Calculated properties

According to LDA, AgAlSiTe2Se2 in C2 has an effective mass of electrons of 0.51 m0.